DFT results

- GeAsSe (Pnna, orthorhombic), substitutional Br on the Se site: HSE06 hybrid DFT minimum Br–Ge interatomic distance in charge state +1 2.45 Å, magnitude of the Br displacement from its lattice site for defect charge +1 0.15 Å, minimum Br–Ge interatomic distance in charge state -1 2.34 Å, magnitude of the Br displacement from its lattice site for defect charge -1 0.13 Å
- diamond-cubic germanium, Br at a substitutional site: r2SCAN meta-GGA (remark: this charge state isn't settled) minimum Br–Ge interatomic distance in charge state -2 2.51 Å, magnitude of the Br displacement from its lattice site for defect charge -2 1.46 Å